crystal, symmetry, system, method, remark, formation enthalpy [eV]
CoIrSc2, Fm-3m, "V_Co^0, 32-atom supercell, elemental reference states", r2SCAN+rVV10, -, 0.9
As4K7Ta, Pmn2_1, "V_K^0 (9-fold site), 24-atom supercell, elemental reference states", BEEF-vdW, doubtful: it includes the strain energy of another functional's geometry, 0.7